First-principles data

[optB88-vdW//rev-vdW-DF2] dissociation of H from adsorbed AlH₂(N(CH₃)₂), leaving AlH(N(CH₃)₂)* with H* also adsorbed, on the Al-terminated (110) facet of Al₃Ta (remark: this method puts whole depositions too far uphill): ΔE_rxn (species adsorbed separately) = 0.69 eV
[r²SCAN+rVV10//rev-vdW-DF2] reaction MoH(cyclo[CCHCHCHCH])(CO)3* → MoH(CO)3* + cyclo[CCHCHCHCH]* on Mo(110) (remark: this method puts whole depositions too far uphill): ΔE_rxn (species adsorbed separately) = -0.67 eV
[HSE06-D3(BJ)//r²SCAN+rVV10 with a ωB97M-V cluster correction] Si(110) surface with each topmost Si atom bonded to one F atom, etch step (*Si)(*SiF)SiF2 + H(g) → (*Si)SiHF2 + *SiF• (H• breaking the Si-Si chain bond; once the site has reacted with 1 F2), 1.25 nm² slab model (remark: not checked against measurements): energy change on forming the product from the separated reactants = -1.28 eV
[r²SCAN+rVV10//rev-vdW-DF2] CH₃CH* → CH₃* + CH* on Ni/Si-terminated NiSi(111) (remark: not checked against measurements): ΔE_rxn (species adsorbed separately) = -0.55 eV
[optB88-vdW//rev-vdW-DF2] SiClCH₃(ads) → SiCH₃(ads) + Cl(ads) on the Ru(0001) surface (remark: not checked against measurements): ΔE_rxn (species adsorbed separately) = -0.70 eV
[optB88-vdW//r²SCAN+rVV10] amorphous HfO₂ with 6.7×10¹⁴ OH/cm², reaction O-H* + MoCl5 → O-MoCl4* + HCl at a full inhibitor layer of ethanol (bound by EtOH + OH* → C2H5O* + H2O; 5.9 per nm²), less one molecule per cell,, slab cell with a surface area of 1.19 nm² (remark: not checked against measurements; one patch of a glass that a learned potential made; the separated products may be too high): ΔE, separated reactants → separated products = 0.23 eV
[optB88-vdW//r²SCAN+rVV10] clean (111) facet of Cu, reaction HfCpCl3 → Hf(C5H5)Cl2* + Cl* (HfCpCl3 = trichloro(cyclopentadienyl)hafnium) at a full inhibitor layer of butanethiol (bound by BuSH → C4H9S* + ½ H2; 6.1 per nm²), less one molecule per cell,, slab cell with a surface area of 1.48 nm² (remark: not checked against measurements; a product has no bond to the surface, and might desorb): ΔE_rxn (separated reactants → adsorbed products) = 0.84 eV
[r²SCAN+rVV10] pristine C54-TiSi₂(001), reaction Ru(tmm)(CO)3 → Ru(tmm)(CO)2* + CO* (Ru(tmm)(CO)3 = tricarbonyl(trimethylenemethane)ruthenium) at a full inhibitor layer of pyridine (bound by pyridine → C5H4N* + H*; 3.8 per nm²), slab cell with a surface area of 1.57 nm² (remark: not checked against measurements; the slab has a lower form): ΔE_rxn (separated reactants → adsorbed products) = -0.51 eV